1. Ca2Co2As2N (space group C2/m): r2SCAN meta-GGA calculated band gap 0.00 eV
2. C11H15ClN4O2 (space group P-1): HSE06 hybrid DFT calculated band gap 3.09 eV
3. C30H28F4N12O6 (space group P-1): HSE06 hybrid DFT calculated band gap 3.93 eV
4. tetragonal NaSr2DyF8 (space group #119): HSE06 hybrid DFT (remark: 4f levels left out) calculated band gap 8.95 eV
5. monoclinic Tl3CrSb2Se6 (space group #12): HSE06 hybrid DFT calculated band gap 0.59 eV
6. Sr2YPt4Sn3 (space group P-4m2): r2SCAN meta-GGA calculated band gap 0.00 eV
7. orthorhombic BiRu2O7 (space group #24): HSE06 hybrid DFT calculated band gap 0.44 eV
8. triclinic Tl2HgUI6 (space group #1): r²SCAN+U calculated band gap 1.37 eV
9. FrRuF6 (space group R-3m): HSE06 hybrid DFT calculated band gap 3.91 eV
10. cubic GeV4Te4S4 (space group #216): HSE06 hybrid DFT calculated band gap 0.27 eV
11. orthorhombic LaY2Bi3 (space group #71): HSE06 hybrid DFT calculated band gap 0.00 eV
12. orthorhombic MgV2O5 (space group #63): GW (G0W0 from r²SCAN) calculated band gap 3.51 eV
13. orthorhombic ThPoSe (space group #62): r²SCAN+rVV10 calculated band gap 0.27 eV
14. monoclinic CaZr(AsO4)2 (space group #12): HSE06 hybrid DFT calculated band gap 4.95 eV
15. monoclinic RbUO3Br (space group #11): HSE06 hybrid DFT calculated band gap 3.57 eV
16. rhombohedral CdZnAsBr (space group #160): HSE06 hybrid DFT calculated band gap 0.37 eV
17. Cs3YU2Te6 (space group C2/m): HSE06 hybrid DFT calculated band gap 1.15 eV
18. hexagonal YZnAl (space group #187): r2SCAN meta-GGA calculated band gap 0.00 eV
19. monoclinic Tl2HfBr2Cl4 (space group #12): HSE06 hybrid DFT calculated band gap 4.46 eV
20. Li2ScInO4 (space group P2/m): HSE06 hybrid DFT calculated band gap 5.03 eV
21. LaPd2SnBi (space group P4/nmm): HSE06 hybrid DFT calculated band gap 0.00 eV
22. LaPd2GaGe (space group P4/nmm): r2SCAN meta-GGA calculated band gap 0.00 eV
23. rhombohedral Lu6UO12: HSE06 hybrid DFT calculated band gap 3.61 eV
24. cubic La3YO (space group #221): r²SCAN+rVV10 calculated band gap 0.00 eV